First-principles data

| Crystal | Space group | System | Functional | Total magnetization of the cell [μ_B] | Maximum atom-resolved spin moment [μ_B] |
|---|---|---|---|---|---|
| MnSe₆Zn₅ | Pmm2 | phosphorus incorporated on the selenium sublattice (PSe) (site 4 of 4), 1 in 12 | GGA-PBE | 9 | 3.907 |
| MgCaZnO3 | P3m1 | neutral Zn vacancy, 24-atom cell | r²SCAN | 2 | 0.406 |